DFT results

Within r2SCAN+rVV10, (cyclopentadienyl)tris(dimethylamido)zirconium adsorbed on a full inhibitor layer of aniline (bound by aniline → C6H6N* + ½ H2; 2.7 per nm²), less one molecule per cell, on clean tungsten (110) surface (1.48 nm² cell) is found to have a minimum C(molecule)–W(surface) distance of 2.15 angstrom, an elevation of the precursor's Zr above the highest non-hydrogen atom of the undisturbed layer of 1.9 angstrom and a net molecular charge in the adsorbed state (Bader partitioning) of -1.17 e.
Within r2SCAN+rVV10, the reaction O-[C3H9Si]* + Ru(EtCp)(NC4H4) → O-Ru(NC4H4)* + [C3H9Si]EtCp (Ru(EtCp)(NC4H4) = (ethylcyclopentadienyl)(pyrrolyl)ruthenium) at a full inhibitor layer of (dimethylamino)trimethylsilane (bound by SiMe3(NMe2) + H* → SiC3H9* + C2H7N; 2.8 per nm²), less one molecule per cell, on a-SiO2 (4.1 OH/nm²) (1.45 nm² cell) (remark: not checked against measurements; one patch of a glass that a learned potential made; the slab has a lower form) is found to have a ΔE_rxn (separated reactants → adsorbed products) of 2.60 eV and a net reaction energy with reactants and products at infinite separation of 3.63 eV.
Within transition-state theory on optB88-vdW//r2SCAN+rVV10, (ethylcyclopentadienyl)(pyrrolyl)ruthenium adsorbed on a full inhibitor layer of acetic acid (bound by AcOH → C2H3O2* + ½ H2; 5.6 per nm²) on clean TiN(100) (1.78 nm² cell, gas at 10 Pa) (remark: not checked against measurements; its electronic state is in doubt; with estimated vibrations) is found to have a log10 θ_mol,eq (fractional, non-reactive) at 250 °C of -7.9.
The reaction O-H* + HfCp2Cl2 → O-Hf(C5H5)2Cl* + HCl (HfCp2Cl2 = dichlorobis(cyclopentadienyl)hafnium) on disordered RuO2 layer on Ru(0001), with 3.8 OH per nm² (a model of ruthenium's native oxide) (1.57 nm² cell, gas at 10 Pa) was studied in transition-state theory on r2SCAN+rVV10 (remark: this method missed its lab check on sticking probabilities; a lower path may exist; one patch of a glass that a learned potential made), where its log10(k_rev/s⁻¹) at 250 °C equals 10.0 and its log10 of the reactive uptake coefficient at 250 °C equals 0.0.
Within rev-vdW-DF2//r2SCAN+rVV10, H2O adsorbed on a full inhibitor layer of methanesulfonic acid (bound by MeSO3H → CH3SO3* + ½ H2; 5.7 per nm²) on bare Ru(0001) (1.57 nm² cell) (remark: r2SCAN+rVV10 missed its lab check on layers' densities and losses; the reference surface relaxed to a lower form) is found to have a molecular ΔE_ads (negative for binding) of -0.48 eV.
The reaction O-[C3H7Cl2Si]* + HfCl4 → O-HfCl3* + [C3H7Cl2Si]Cl* at a full inhibitor layer of trichloro(propyl)silane (bound by Si(nPr)Cl3 + H* → SiC3H7Cl2* + HCl; 2.5 per nm²), less one molecule per cell, on a-HfO2 (6.7 OH/nm²) (1.19 nm² cell) was studied in rev-vdW-DF2//r2SCAN+rVV10 (remark: not checked against measurements; one patch of a glass that a learned potential made), where its ΔE_rxn (separated reactants → adsorbed products) equals -0.32 eV.
HfCl4 adsorbed on a full inhibitor layer of butanethiol (bound by BuSH → C4H9S* + ½ H2; 5.9 per nm²) on clean copper (100) surface (1.01 nm² cell) was studied in r2SCAN+rVV10, where its d_min(Hf_molecule–H_inhibitor) equals 2.85 angstrom, its elevation of the precursor's Hf above the highest non-hydrogen atom of the undisturbed layer equals 3.2 angstrom and its net molecular charge in the adsorbed state (Bader partitioning) equals -0.05 e.
The reaction [C6H6N]* + MoO2Cl2 → Cl* + [C6H6N]MoO2Cl at a full inhibitor layer of aniline (bound by aniline + OH* → C6H6N* + H2O; 3.6 per nm²), less one molecule per cell, on wurtzite CoO(0001) with 5.7 bridging OH per nm² (a model of cobalt's native oxide) (1.40 nm² cell, gas at 10 Pa) was studied in transition-state theory on rev-vdW-DF2//r2SCAN+rVV10 (remark: not checked against measurements; an unconfirmed saddle; other bonds change too; this method nearly closes the oxide's gap; with estimated vibrations), where its lg(r_net / s⁻¹) per site, competing pathways excluded, T = 250 °C equals 1.6, its lg(r_net / s⁻¹) per site, competing pathways excluded, T = 400 °C equals 4.1 and its lg(r_net / s⁻¹) per site, competing pathways excluded, T = 550 °C equals 4.1.
The reaction Mo(MeCp)(CO)2(NO) → Mo(MeCp)(CO)(NO)* + CO (Mo(MeCp)(CO)2(NO) = dicarbonyl(methylcyclopentadienyl)(nitrosyl)molybdenum) on a-Ta2O5 (4.7 OH/nm²) (1.27 nm² cell) was studied in HSE06-D3(BJ)//r2SCAN+rVV10 (remark: not checked against measurements; one patch of a glass that a learned potential made; other bonds change too; the slab has a lower form), where its ΔE_rxn (separated reactants → adsorbed products) equals -0.36 eV, its net reaction energy with reactants and products at infinite separation equals -0.13 eV and its desorption energy E_des of the gas-phase product equals 0.23 eV.
Within rev-vdW-DF2//r2SCAN+rVV10, H2 adsorbed on amorphous MoO3 with 4.1 OH per nm² (a model of molybdenum's native oxide), carrying the product of Ru(chd)(CO)3 → Ru(chd)(CO)2* + CO (1.46 nm² cell) (remark: not checked against measurements; one patch of a glass that a learned potential made; the precursor's own reaction is doubtful) is found to have a molecular ΔE_ads (negative for binding) of -0.05 eV.
The reaction Hf(NMe2)4 → Hf(NMe2)3* + NMe2* (Hf(NMe2)4 = tetrakis(dimethylamido)hafnium) at a full inhibitor layer of pyridine (bound by pyridine → C5H4N* + ½ H2; 4.2 per nm²) on clean platinum (111) surface (1.67 nm² cell, gas at 10 Pa) was studied in transition-state theory on optB88-vdW//r2SCAN+rVV10 (remark: not checked against measurements; from a constrained structure, not a true saddle; the final products' energy is unknown; with estimated vibrations), where its lg(r_net / s⁻¹) per site, competing pathways excluded, T = 150 °C equals -39.0, its lg(r_net / s⁻¹) per site, competing pathways excluded, T = 250 °C equals -33.0 and its lg(r_net / s⁻¹) per site, competing pathways excluded, T = 350 °C equals -28.9.
The reaction O-H* + MoO2Cl2 → O-MoO2Cl* + HCl at a full inhibitor layer of butylphosphonic acid (bound by BuPO3H2 + OH* → PC4H10O3* + H2O; 1.4 per nm²) on model native oxide of W: a-WO3, 4.1 OH nm⁻² (1.46 nm² cell) was studied in optB88-vdW//r2SCAN+rVV10 (remark: not checked against measurements; an unconfirmed saddle; one patch of a glass that a learned potential made), where its transition-state energy referenced to the reactants at infinite separation equals -0.41 eV, its activation energy from the adsorbed state equals 0.42 eV and its ΔE_TS, inhibited minus uninhibited surface, each at its best site equals -0.13 eV.
Within transition-state theory on rev-vdW-DF2//r2SCAN+rVV10, the reaction Ru(tmm)(CO)3 → Ru(tmm)(CO)2* + CO (Ru(tmm)(CO)3 = tricarbonyl(trimethylenemethane)ruthenium) at a full inhibitor layer of butanethiol (bound by BuSH + OH* → C4H9S* + H2O; 5.8 per nm²) on hydroxylated hexagonal La2O3(0001), with 10.0 OH per nm² (1.20 nm² cell, gas at 10 Pa) (remark: not checked against measurements; from a constrained structure, not a true saddle; the slab has a lower form; the surface has many forms, and lower ones may exist; with estimated vibrations) is found to have a lg(k/s⁻¹) for the reaction starting from the adsorbed state, 250 °C of -68.5.
The reaction MoOF3* + H2 → MoHOF2* + HF on amorphous Al2O3 with 7.2 OH per nm² plus the O-MoOF3* groups left by O-H* + MoOF4 → O-MoOF3* + HF (1.11 nm² cell, gas at 10 Pa) was studied in transition-state theory on optB88-vdW//r2SCAN+rVV10 (remark: not checked against measurements; a lower path may exist; one patch of a glass that a learned potential made; the slab has a lower form), where its lg(r_net / s⁻¹) per site, competing pathways excluded, T = 150 °C equals -13.5, its lg(r_net / s⁻¹) per site, competing pathways excluded, T = 250 °C equals -10.4, its lg(r_net / s⁻¹) per site, competing pathways excluded, T = 350 °C equals -8.4 and its lg(r_net / s⁻¹) per site, competing pathways excluded, T = 450 °C equals -6.9.
Within transition-state theory on HSE06-D3(BJ)//r2SCAN+rVV10, the reaction Ru(tmm)(CO)3 → Ru(tmm)(CO)2* + CO (Ru(tmm)(CO)3 = tricarbonyl(trimethylenemethane)ruthenium) on Si(100)-2×1 fully covered by H–Si–Si–NH2 dimers with the same orientation along the row (1.18 nm² cell, gas at 10 Pa) (remark: r2SCAN+rVV10 missed its lab check on sticking probabilities) is found to have a lg(r_net / s⁻¹) per site, competing pathways excluded, T = 150 °C of -15.0, a lg(r_net / s⁻¹) per site, competing pathways excluded, T = 250 °C of -12.2, a lg(r_net / s⁻¹) per site, competing pathways excluded, T = 350 °C of -10.2 and a lg(r_net / s⁻¹) per site, competing pathways excluded, T = 450 °C of -8.7.
Within r2SCAN+rVV10, the reaction Cl* + Hf(NMe2)4 → NMe2* + HfCl(NMe2)3 (Hf(NMe2)4 = tetrakis(dimethylamido)hafnium) on β-Si3N4(0001) with 6.0 Cl and 6.0 NH per nm² (1.50 nm² cell) is found to have a Bader charge of the reacting Si atom at the transition state of 3.05 e, a Bader charge of the reacting Cl atom at the transition state of -0.75 e, a Bader charge of the reacting Hf atom at the transition state of 2.40 e and a Bader charge of the reacting N atom at the transition state of -1.23 e.
Within rev-vdW-DF2//r2SCAN+rVV10, the reaction MoO2Br2 → MoOBr2* + O* at a full inhibitor layer of butanethiol (bound by BuSH → C4H9S* + ½ H2; 5.9 per nm²) on clean molybdenum (110) surface (1.54 nm² cell) (remark: not checked against measurements; the inhibitors move aside, over an unknown barrier) is found to have a ΔE_rxn (separated reactants → adsorbed products) of -1.83 eV.